DFT results

According to r²SCAN, interstitial C in a stack of amorphous HfO2 and amorphous SiO2 between TiN(001) electrodes with 1.7 more O per nm² (in the electrode's outer plane at interface 1 (with the amorphous HfO2), 8.6×10¹³ per cm²) (remark: one site in one model; includes a wider rearrangement of the stack; only its sign was checked against measurements) has a shift of the electron barrier (positive if the effective work function rises) of -0.01 eV.